Zr₂ScAl (P4mm) by MS0 -> enthalpy of formation -0.23 eV per atom
In₂CO (R-3m) by MACE-MPA-0 (machine-learned potential) (remark: without LO-TO splitting) -> highest phonon wavenumber at q = 0 (without LO–TO splitting) 500 cm^-1
Y₂B₂O₄SeS (Cm) by r2SCAN meta-GGA -> enthalpy of formation -2.75 eV per atom
AuCo₂Fe₂Ti (Imm2), +1% (001) biaxial strain by r2SCAN meta-GGA (remark: doubtful) -> lattice parameter a 4.860 Å, lattice constant b 4.871 Å, c-axis length 6.691 Å, D_calc 9.948 g/cm^3, mean nearest-neighbour distance 2.517 Å, shortest Fe–neighbor distance in the first coordination shell 2.393 Å
Zn2GeTe4 (I-42m), +0.75% uniaxial strain along [100] by HSE06 hybrid DFT -> calculated direct gap Eg,dir 1.817 eV, strain energy 0.177 meV atom⁻¹, stress along the uniaxial loading direction (positive for tension) 0.243 GPa
Ge3Si7 (Imm2), +0.5% uniaxial strain along [010] by HSE06 hybrid DFT -> calculated band gap Eg 0.96 eV [measured: Si0.7Ge0.3 (alloy, amorphous): optical gap = 1.55 eV (film, hydrogenated (a-Si1-xGex:H), glow discharge)]
GaIrRuCa₂Si (Pmm2), shear strain of +4.5% between the [010] and [100] directions by rev-vdW-DF2 -> calculated band gap Eg 0.00 eV
Sn₂PbZnP₃Sb (P1) by r2SCAN meta-GGA (remark: without LO-TO splitting) -> highest phonon wavenumber at q = 0 (without LO–TO splitting) 334 cm^-1